Calculated properties

When LiRhH₃ (#194) is calculated with r²SCAN, the density is 4.41 g/cm³, the energy above competing phases is 94 meV/atom, the cohesive energy is 3.08 eV/atom and the states at Fermi level is 0.20 per eV per atom.

When K2NiF5 (Cmc21) is calculated with r2SCAN+U (remark: the magnetic order is undecided), the largest atomic moment is 0.93 μB, the magnetisation is 0.09 T and the lead of parallel spins over the best other order is 0.0 meV per magnetic atom.